r2SCAN+rVV10 run on cadmium monosulfide (CdS) in R3m, #160 finished: rms displacement along one axis at 298 K (Cd) = 0.139 Å, rms displacement along one axis at 298 K (S) = 0.125 Å
r2SCAN run on chalcopyrite BeGeAs2 finished: rms displacement along one axis at 298 K (Be) = 0.091 Å, rms displacement along one axis at 298 K (Ge) = 0.078 Å, rms displacement along one axis at 298 K (As) = 0.077 Å
r2SCAN+rVV10 run on chromium diselenide (CrSe2) in R3m, #160 finished: rms displacement along one axis at 298 K (Cr) = 0.084 Å, rms displacement along one axis at 298 K (Se) = 0.090 Å
r2SCAN run on Mg2ZnRuO6 in R3, #146 finished: rms displacement along one axis at 298 K (Mg) = 0.078 Å, rms displacement along one axis at 298 K (Zn) = 0.087 Å, rms displacement along one axis at 298 K (Ru) = 0.061 Å, rms displacement along one axis at 298 K (O) = 0.081 Å
r2SCAN+rVV10 run on CdGaSbTe in R3m, #160 finished: rms displacement along one axis at 298 K (Cd) = 0.152 Å, rms displacement along one axis at 298 K (Ga) = 0.122 Å, rms displacement along one axis at 298 K (Sb) = 0.115 Å, rms displacement along one axis at 298 K (Te) = 0.131 Å
r2SCAN run on AgS2O7 in P-1 finished: rms displacement along one axis at 298 K (Ag) = 0.122 Å, rms displacement along one axis at 298 K (S) = 0.125 Å, rms displacement along one axis at 298 K (O) = 0.155 Å
r2SCAN run on CrSi2-type tantalum digermanide finished: rms displacement along one axis at 298 K (Ta) = 0.055 Å, rms displacement along one axis at 298 K (Ge) = 0.066 Å
r2SCAN+rVV10 run on Pb2HgO2I2 in C2/m finished: rms displacement along one axis at 298 K (Pb) = 0.118 Å, rms displacement along one axis at 298 K (Hg) = 0.119 Å, rms displacement along one axis at 298 K (O) = 0.112 Å
r2SCAN run on protonated hexatitanate (Ti6O11(OH)2) in C2/m, #12 finished: rms displacement along one axis at 298 K (Ti) = 0.070 Å, rms displacement along one axis at 298 K (O) = 0.089 Å, rms displacement along one axis at 298 K (H) = 0.166 Å
r2SCAN+rVV10 run on BiCuO2 in P2_1/m, #11 finished: rms displacement along one axis at 298 K (Bi) = 0.089 Å, rms displacement along one axis at 298 K (Cu) = 0.103 Å, rms displacement along one axis at 298 K (O) = 0.100 Å
r2SCAN run on CdSnGeAsP in P1, #1 finished: rms displacement along one axis at 298 K (Cd) = 0.148 Å, rms displacement along one axis at 298 K (Sn) = 0.105 Å, rms displacement along one axis at 298 K (Ge) = 0.103 Å, rms displacement along one axis at 298 K (As) = 0.102 Å, rms displacement along one axis at 298 K (P) = 0.101 Å
r2SCAN run on NiGaS2 in I2_12_12_1, #24 finished: rms displacement along one axis at 298 K (Ni) = 0.106 Å, rms displacement along one axis at 298 K (Ga) = 0.094 Å, rms displacement along one axis at 298 K (S) = 0.090 Å
r2SCAN+rVV10 run on ordered Sn0.5Ge0.5Te in R3m, #160 finished: rms displacement along one axis at 298 K (Sn) = 0.130 Å, rms displacement along one axis at 298 K (Ge) = 0.125 Å, rms displacement along one axis at 298 K (Te) = 0.121 Å
r2SCAN run on Ag2Ga2TeS3 in C2, #5 finished: rms displacement along one axis at 298 K (Ag) = 0.176 Å, rms displacement along one axis at 298 K (Ga) = 0.109 Å, rms displacement along one axis at 298 K (Te) = 0.122 Å, rms displacement along one axis at 298 K (S) = 0.115 Å
r2SCAN+rVV10 run on MnP2S6 in C2, #5 finished: rms displacement along one axis at 298 K (Mn) = 0.092 Å, rms displacement along one axis at 298 K (P) = 0.093 Å, rms displacement along one axis at 298 K (S) = 0.109 Å
r2SCAN run on CaBi2TiO6 in R3 finished: rms displacement along one axis at 298 K (Ca) = 0.093 Å, rms displacement along one axis at 298 K (Bi) = 0.098 Å, rms displacement along one axis at 298 K (Ti) = 0.081 Å, rms displacement along one axis at 298 K (O) = 0.105 Å
r2SCAN run on CaCoN3 in C2/m finished: rms displacement along one axis at 298 K (Ca) = 0.098 Å, rms displacement along one axis at 298 K (Co) = 0.102 Å, rms displacement along one axis at 298 K (N) = 0.115 Å
r2SCAN run on molybdic anhydride (MoO3) in P6_3, #173 finished: rms displacement along one axis at 298 K (Mo) = 0.068 Å, rms displacement along one axis at 298 K (O) = 0.089 Å
r2SCAN run on Cu2MgSiTeSe3 in Cm, #8 finished: rms displacement along one axis at 298 K (Cu) = 0.135 Å, rms displacement along one axis at 298 K (Mg) = 0.126 Å, rms displacement along one axis at 298 K (Si) = 0.094 Å, rms displacement along one axis at 298 K (Te) = 0.104 Å, rms displacement along one axis at 298 K (Se) = 0.102 Å
r2SCAN run on BaAl2Sb2O7 in R32, #155 finished: rms displacement along one axis at 298 K (Ba) = 0.109 Å, rms displacement along one axis at 298 K (Al) = 0.092 Å, rms displacement along one axis at 298 K (Sb) = 0.096 Å, rms displacement along one axis at 298 K (O) = 0.121 Å
r2SCAN run on ZnGa4As4S in R3m, #160 finished: rms displacement along one axis at 298 K (Zn) = 0.108 Å, rms displacement along one axis at 298 K (Ga) = 0.094 Å, rms displacement along one axis at 298 K (As) = 0.088 Å, rms displacement along one axis at 298 K (S) = 0.091 Å
r2SCAN+rVV10 run on CdAl4Sb4S in R3m, #160 finished: rms displacement along one axis at 298 K (Cd) = 0.131 Å, rms displacement along one axis at 298 K (Al) = 0.110 Å, rms displacement along one axis at 298 K (Sb) = 0.105 Å, rms displacement along one axis at 298 K (S) = 0.110 Å
r2SCAN+rVV10 run on AgMgGaTe3 in Cm, #8 finished: rms displacement along one axis at 298 K (Ag) = 0.179 Å, rms displacement along one axis at 298 K (Mg) = 0.145 Å, rms displacement along one axis at 298 K (Ga) = 0.127 Å, rms displacement along one axis at 298 K (Te) = 0.131 Å
r2SCAN+rVV10 run on Mg3Se2S in Cc finished: rms displacement along one axis at 298 K (Mg) = 0.119 Å, rms displacement along one axis at 298 K (Se) = 0.112 Å, rms displacement along one axis at 298 K (S) = 0.109 Å